Simulation summary

According to optB88-vdW//r2SCAN+rVV10, the reaction RuCpEt(CO)2 → RuC9H10O2* (in which its C bonds to the surface's N; RuCpEt(CO)2 = dicarbonyl(cyclopentadienyl)(ethyl)ruthenium) on bare TiN(100) (1.16 nm² cell) (remark: r2SCAN+rVV10 missed its lab check on barriers; the saddle may be that of another motion) has an activation barrier (from the adsorbed state) of 0.83 eV and a transition-state energy (relative to the separated reactants) of -0.69 eV.

According to optB88-vdW//r2SCAN+rVV10, the reaction Hf(NMe2)4 → Hf(NMe2)3* + NMe2* (Hf(NMe2)4 = tetrakis(dimethylamido)hafnium) on amorphous HfO2 with 6.7 F per nm² (1.19 nm² cell) (remark: r2SCAN+rVV10 missed its lab check on barriers; a lower path may exist; one patch of a glass that a learned potential made; the saddle may be that of another motion; the slab has a lower form) has an activation barrier (from the adsorbed state) of 1.25 eV and a transition-state energy (relative to the separated reactants) of -1.50 eV.